Calculated properties

Formula; Space group; System; Theory; Remark; Result
Ti₉Hg₃CN₂; #164; -; optPBE-vdW; -; N(E) within ~0.4 eV of EF 0.848 states/eV per atom
Fe-Ga-Sn compound Fe₅GaSn₂; #123; -; OFR2; -; "N(E) within ~0.4 eV of EF 0.930 states/eV per atom; degree of spin polarisation around EF -49.80 %; maximum spin magnetic moment on a single atom 2.695 μ_B"
NbMoO5; Pmma; on the lattice of IrMoO5; r²SCAN; -; N(E) within ~0.4 eV of EF 0.268 states/eV per atom
Ti4Co2AgIn4; P2/m; +2.4% biaxial strain in the (001) plane, other dimensions held; r²SCAN; doubtful: the average over energy may be far from the value at the Fermi level itself, and can even change the other way; N(E) within ~0.4 eV of EF 0.671 states/eV per atom
Re3Pt12Cu; P4/mmm; -; r²SCAN+rVV10; -; N(E) within ~0.4 eV of EF 1.103 states/eV per atom
SnGeC₁₀; #156; -; HSE06; -; N(E) within ~0.4 eV of EF 0.103 states/eV per atom
Sn₂SbTe₂Se; #6; -; rVV10; -; "N(E) within ~0.4 eV of EF 0.277 states/eV per atom; arithmetic mean of the Voigt and Reuss shear moduli 10.17 GPa; polycrystalline Young's modulus (Hill) 26.55 GPa; isotropic Poisson ratio (VRH) 0.305"
La-Co-Sn compound LaCoSn₄; #63; keeping the LaCoIn₄ lattice; WC; -; N(E) within ~0.4 eV of EF 0.594 states/eV per atom